LAK on r2SCAN geometries predicts that an In atom (bonded to 5 O at 2.08 to 2.22 Å) in indium gallium oxide (amorphous, 3 In per 1 Ga) (defect-free, quenched sample 1) (remark: such values missed their lab check, which had only other elements; a learned potential made the glass) has a ¹¹⁵In quadrupolar coupling constant C_Q of -253 MHz.